Calculated properties

Task: estimate the r2SCAN result for cleavage through a sheet of La on Cu sites in the (111) plane of copper (Cu) (space group No. 225) (4.52 La per nm² or 1 per 4 primitive cells of the plane, neutral cell, cut between atomic planes 2.06 Å apart) (remark: not checked against measurements; the guests by themselves already part the crystal).
Answer: change in rigid work of separation per La atom relative to the pure crystal -2.00 eV, critical cleavage stress σc for rigid separation 7.24 GPa and relative change in peak traction with respect to the pure crystal -67.5 %

Task: estimate the PBEsol on rescaled r²SCAN geometries result for cleavage through a sheet of La on Al sites in the (111) plane of aluminum (Al) (space group No. 225) (3.63 La per nm² or 1 per 4 primitive cells of the plane, neutral cell, cut between atomic planes 2.30 Å apart) (remark: not checked against measurements; the guests by themselves already part the crystal).
Answer: change in rigid work of separation per La atom relative to the pure crystal -0.25 eV, critical stress σc for rigid cleavage, estimated at the r²SCAN peak-stress opening 8.89 GPa and relative change in maximum cleavage stress with respect to the pristine crystal, estimated at the separation where the r²SCAN traction peaks -26.8 %